| compound | theory | BE of SO2 [kJ mol⁻¹] | BE of N2O [kJ mol⁻¹] | mass density [g/cm³] | pore-limiting diameter (PLD) [Å] |
|---|---|---|---|---|---|
| Mg(cyanogen)[Pt(CN)4] | PBE-D4 | 55.4 | 29.1 | 1.37 | 4.1 |